Si(100)-2×1 saturated with coadsorbed OH and H (one pair per dimer, all OH on one side of the row), reaction O-H* + SiH2Cl2 → O-SiH2Cl* + HCl (first ligand exchange), A_cell = 1.18 nm² by transition-state theory on rev-vdW-DF2//r2SCAN+rVV10 (remark: r2SCAN+rVV10 missed its lab check on barriers) => log10 of the number of barrier crossings per second per free site from the gas at 1 Torr and 100 °C -0.1, log10 of the number of barrier crossings per second per free site from the gas at 1 Torr and 200 °C 0.0, log10 of the number of barrier crossings per second per free site from the gas at 1 Torr and 300 °C 0.0, log10 of the number of barrier crossings per second per free site from the gas at 1 Torr and 400 °C 0.1, log10(k/s⁻¹) from the adsorbed state at 100 °C 5.9, log10(k/s⁻¹) from the adsorbed state at 200 °C 7.2
α-cristobalite SiO2(101) with single silanols (one OH per surface Si) at 4.9 per nm², reaction Hf-O-H* + ZnEt2 → Hf-O-ZnEt* + C2H6 (next cycle's ligand exchange; following O-H* + HfCl4 → O-HfCl3* + HCl and then O-HfCl3* + H2O → O-HfCl2(OH)* + HCl and then O-HfCl2(OH)* + H2O → O-HfCl(OH)2* + HCl and then O-HfCl(OH)2* + H2O → O-Hf(OH)3* + HCl; the grafted Hf is bonded to one O and one OH of the surface), in-plane supercell area 1.63 nm² by transition-state theory on ωB97M-V//r2SCAN+rVV10 (remark: r2SCAN+rVV10 missed its lab check on barriers) => log10 of the number of barrier crossings per second per free site from the gas at 1 Torr, 100 °C -2.4, log10 of the number of barrier crossings per second per free site from the gas at 1 Torr, 200 °C -1.7, log10 of the number of barrier crossings per second per free site from the gas at 1 Torr, 300 °C -1.3, log10 of the number of barrier crossings per second per free site from the gas at 1 Torr, 400 °C -1.0, log10(k/s⁻¹) from the adsorbed state at 100 °C 0.6, log10(k/s⁻¹) from the adsorbed state at 200 °C 3.2
H:Si0.5Ge0.5(100)-2×1 (two H per dimer, one on each atom), reaction Si-H* + ZrCl4 → Si-ZrCl3* + HCl (ligand exchange on a hydrogen-ended surface), in-plane supercell area 1.22 nm² by transition-state theory on r2SCAN+rVV10 (remark: not checked against measurements; one random arrangement of the alloy; the products lie above the transition state) => log10 of the number of barrier crossings per second per free site from the gas at 1 Torr, 100 °C -13.6, log10 of the number of barrier crossings per second per free site from the gas at 1 Torr, 200 °C -10.3, log10 of the number of barrier crossings per second per free site from the gas at 1 Torr, 300 °C -8.1, log10 of the number of barrier crossings per second per free site from the gas at 1 Torr, 400 °C -6.5, log10(k/s⁻¹) from the adsorbed state at 100 °C -8.2, log10(k/s⁻¹) from the adsorbed state at 200 °C -3.6